crystal	method	superconducting temperature at other mu star (0.10) [K]	superconducting temperature at other mu star (0.16) [K]
MAX-phase Ta2GaC	DFT-r2SCAN	1.3	0.31